Compound & Space group & Case & Functional & Result \\
\hline
La$_{2}$NiMnO$_{6}$ & P2$_{1}$/m & - & r²SCAN+U & modulus of elasticity in shear 84 GPa; E-modulus 214 GPa \\
YVSi & P4/nmm & - & r2SCAN & modulus of elasticity in shear 59 GPa; E-modulus 149 GPa \\
V$_{4}$MnFe$_{3}$ & P4/mmm & - & r2SCAN & bulk modulus K 126 GPa \\
Ag$_{2}$GaBO$_{4}$ & P$\bar{1}$ & - & r2SCAN & calculated electronic band gap 1.50 eV \\
Ba3Cu2Ga & P3m1 & - & r2SCAN & magnetic moment per atom 0.00 Bohr magnetons per atom \\
BaInKO₄Zn & I4̄ & - & r²SCANh & calculated electronic band gap 3.13 eV \\
Mn(SO$_{4}$)F & C2/c & - & r²SCAN+U & volume per atom 11.9 Å3/atom \\
2H-BaMnO3 & P63/mmc & (21-30) surface & r2SCAN & surface formation energy 0.87 J/m2 \\
Mn$_{2}$Au$_{3}$Si & Cmcm & - & r2SCAN & volumetric mass density 11.61 g/cc; signed distance to the hull of all other phases (positive above) 83 meV per atom; cohesive energy per atom 3.77 eV atom⁻¹; total density of states (TDOS) at E$_{F}$ 0.31 per eV per atom \\
ZrSe$_{2}$S & Pnma & - & r²SCAN+rVV10 & magnetic moment per atom 0.00 Bohr magnetons per atom \\
GdSbO$_{3}$ & P2$_{1}$/m & - & r2SCAN & heat of formation -2.52 eV atom⁻¹ \\
C15 SrPt$_{2}$ & - & - & r2SCAN & heat of formation -0.95 eV atom⁻¹ \\